Ru₂CuAl₃ (#156), fixed Ag₂CuAl₃ cell by r²SCAN (remark: doubtful) → out-of-plane (c-axis) ρλ product 83.29 10⁻¹⁶ Ω m²
AgIn₅ (#189) by r²SCAN → out-of-plane (c-axis) ρλ product 9.256 10⁻¹⁶ Ω m²
SrAg₂GaSi (#107) by r2SCAN+D3(BJ)-ATM → out-of-plane (c-axis) ρλ product 10.71 10⁻¹⁶ Ω m²
LaNi₃Zn₂ (#191) by r²SCAN → out-of-plane (c-axis) ρλ product 8.396 10⁻¹⁶ Ω m²
Zr2In (P63/mmc) by r2SCAN+D3(BJ) → out-of-plane (c-axis) ρλ product 6.949 10⁻¹⁶ Ω m²
Ca2YCu3 (P4/mmm) by r²SCAN → out-of-plane (c-axis) ρλ product 17.62 10⁻¹⁶ Ω m²
Mg₂WRh₃ (#123) by r²SCAN → out-of-plane (c-axis) ρλ product 9.384 10⁻¹⁶ Ω m²
Zr₂PtPdGa₂ (#187) by r²SCAN → out-of-plane (c-axis) ρλ product 4.802 10⁻¹⁶ Ω m²
Y3ZnCu2 (P4/mmm) by r²SCAN → out-of-plane (c-axis) ρλ product 16.02 10⁻¹⁶ Ω m²
La₂Si₂Te (#166), fixed La₂Ge₂Te cell by GGA-PBEsol → out-of-plane (c-axis) ρλ product 105.7 10⁻¹⁶ Ω m²
SrCu₃Ag₂ (#191) by GGA-PBEsol → out-of-plane (c-axis) ρλ product 7.922 10⁻¹⁶ Ω m², Hill-averaged Poisson ratio 0.326, polycrystalline longitudinal elastic wave velocity vl 4.147 km/s, aggregate shear-wave velocity VS 2.105 km/s, ΘD (elastic) 270.2 K
2H-gold by GGA-PBEsol → out-of-plane (c-axis) ρλ product 8.607 10⁻¹⁶ Ω m²
TiInSb (#129) by r²SCAN → out-of-plane (c-axis) ρλ product 13.13 10⁻¹⁶ Ω m²
LaZnSn₂Si (#107), fixed LaZnAl₂Si cell by r²SCAN → out-of-plane (c-axis) ρλ product 18.75 10⁻¹⁶ Ω m²
LuRh3B2 (P6/mmm) by r²SCAN → out-of-plane (c-axis) ρλ product 5.655 10⁻¹⁶ Ω m²
Ru₂PtIn (#139) by r²SCAN → out-of-plane (c-axis) ρλ product 11.71 10⁻¹⁶ Ω m²
LaRhSn₃ (#107) by r²SCAN → out-of-plane (c-axis) ρλ product 21.35 10⁻¹⁶ Ω m²
TiNbAs (#129) by GGA-PBEsol → out-of-plane (c-axis) ρλ product 24.23 10⁻¹⁶ Ω m²
VCuAl (#107), fixed TaCuAl cell by GGA-PBEsol → out-of-plane (c-axis) ρλ product 37.86 10⁻¹⁶ Ω m²
LaY₃Ag₂ (#123) by GGA-PBEsol → out-of-plane (c-axis) ρλ product 22.11 10⁻¹⁶ Ω m², Hill-averaged Poisson ratio 0.273, polycrystalline longitudinal elastic wave velocity vl 3.640 km/s, aggregate shear-wave velocity VS 2.033 km/s, ΘD (elastic) 226.6 K
LaRuRh₂B (#123) by r²SCAN → out-of-plane (c-axis) ρλ product 8.939 10⁻¹⁶ Ω m²
Hf4CoSi (I422), on the lattice of Ta4CoSi by r²SCAN → out-of-plane (c-axis) ρλ product 9.787 10⁻¹⁶ Ω m²
ZrTiPd (#129) by r²SCAN → out-of-plane (c-axis) ρλ product 15.60 10⁻¹⁶ Ω m²
LaCaSi₄ (#119), fixed SrCaSi₄ cell by GGA-PBEsol → out-of-plane (c-axis) ρλ product 24.16 10⁻¹⁶ Ω m²